Simulation summary

the reaction NbBr2* + H* → NbBr* + HBr* on Si-terminated NbSi2(10-12) | rev-vdW-DF2 | Nb-Br separation at the saddle point for the dissociating bond 3.26 angstrom | Br-H separation at the saddle point for the nascent bond 1.69 angstrom | transition-state imaginary-mode wavenumber with immobile slab atoms, sign dropped 634 cm⁻¹ | Bader charge on the adsorbate in the transition state (net) 0.28 e | ZPE difference between transition state and initial state -0.12 eV